First-principles data

We ran r2SCAN meta-GGA on the neutral aluminum vacancy (VAl) in MoFe2Al in I4/mmm (vs. pure elements, 32 atoms/cell) and found that its formation energy E_f is 3.30 eV.